DFT results

SevenNet-0 (machine-learned potential) predicts that orthorhombic CdBeSSe [Pmn2₁, No. 31] (under biaxial strain of +1.6% in the (001) plane) has a volume of 21.8 Å^3/atom.

r2SCAN predicts that monoclinic Ag₂CdGeSe₃Te [Cm, No. 8] (under biaxial strain of -0.8% in the (010) plane) has an elastic strain energy of 0.812 meV per atom and an average of the two in-plane principal stresses (tension taken as positive) of -0.586 GPa.

HSE06 gives rhombohedral YZnPO [R3̄m, No. 166] (shear strain of +4.5% between the [11̄00] and [112̄0] directions) a lowest zone-center optical phonon frequency (negative if imaginary) of 90.77 1/cm.

PBEsol predicts that rhombohedral Na₂TiTeO₆ [R3, No. 146] (remark: without LO-TO splitting) has a highest Γ-point phonon frequency of 670 1/cm.